According to DFT (r2SCAN), cubic cadmium indium sulfide has an average linear thermal expansion coefficient at 1000 K of 9.4 ppm/°C and an average linear thermal expansion coefficient at 1300 K of 9.4 ppm/°C.

At the r²SCAN+U level, CrWO4 (space group Cmmm) shows an average linear thermal expansion coefficient at 200 K of 2.4 ppm/°C, an average linear thermal expansion coefficient at room temperature of 3.6 ppm/°C, an average linear thermal expansion coefficient at 400 K of 4.4 ppm/°C, an average linear thermal expansion coefficient at 500 K of 4.8 ppm/°C, an average linear thermal expansion coefficient at 700 K of 5.2 ppm/°C and an average linear thermal expansion coefficient at 1000 K of 5.5 ppm/°C.

According to r²SCAN+U, hausmannite (trimanganese tetraoxide) has an average linear thermal expansion coefficient at 1000 K of 8.8 ppm/°C.

At the DFT (r2SCAN) level, Zr8C4O (space group P-4m2) shows an average linear thermal expansion coefficient at 100 K of 2.9 ppm/°C, an average linear thermal expansion coefficient at 200 K of 5.2 ppm/°C, an average linear thermal expansion coefficient at room temperature of 6.3 ppm/°C, an average linear thermal expansion coefficient at 400 K of 6.8 ppm/°C, an average linear thermal expansion coefficient at 500 K of 7.1 ppm/°C and an average linear thermal expansion coefficient at 700 K of 7.4 ppm/°C.

At the DFT (r2SCAN) level, Y3ScO6 (space group R-3) shows an average linear thermal expansion coefficient at 1000 K of 8.1 ppm/°C and an average linear thermal expansion coefficient at 1300 K of 8.2 ppm/°C.

According to DFT (r2SCAN), zinc-blende beryllium sulfide has an average linear thermal expansion coefficient at 1000 K of 9.7 ppm/°C and an average linear thermal expansion coefficient at 1300 K of 9.9 ppm/°C.

According to DFT (r2SCAN), Ti6C2N (space group P42/mnm) has an average linear thermal expansion coefficient at 100 K of 1.7 ppm/°C, an average linear thermal expansion coefficient at 200 K of 4.1 ppm/°C, an average linear thermal expansion coefficient at room temperature of 5.4 ppm/°C, an average linear thermal expansion coefficient at 400 K of 6.1 ppm/°C, an average linear thermal expansion coefficient at 500 K of 6.5 ppm/°C and an average linear thermal expansion coefficient at 700 K of 7.0 ppm/°C.

According to DFT (r2SCAN), Sr3YRhO6 (space group R-3c) has an average linear thermal expansion coefficient at 1000 K of 12.8 ppm/°C.

At the DFT (r2SCAN) level, antiferroelectric PZO shows an average linear thermal expansion coefficient at 1000 K of 7.5 ppm/°C.

At the DFT (r2SCAN) level, chalcopyrite zinc silicon phosphide shows an average linear thermal expansion coefficient at 1000 K of 6.8 ppm/°C and an average linear thermal expansion coefficient at 1300 K of 6.8 ppm/°C.

According to DFT (r2SCAN), Ag2CuSbS4 (space group I-42m) has an average linear thermal expansion coefficient at 100 K of 2.9 ppm/°C, an average linear thermal expansion coefficient at 200 K of 6.9 ppm/°C, an average linear thermal expansion coefficient at room temperature of 8.1 ppm/°C, an average linear thermal expansion coefficient at 400 K of 8.6 ppm/°C, an average linear thermal expansion coefficient at 500 K of 8.8 ppm/°C and an average linear thermal expansion coefficient at 700 K of 9.1 ppm/°C.

According to DFT (r2SCAN), CuBS2 (space group I-42d) has an average linear thermal expansion coefficient at 1000 K of 10.7 ppm/°C and an average linear thermal expansion coefficient at 1300 K of 10.8 ppm/°C.